DFT results

## RbTaNb2O8 [Cmc21]
r2SCAN+rVV10 results
density: 5.19 g/cm³
energy above competing phases: 18 meV/atom
cohesive energy: 6.72 eV/atom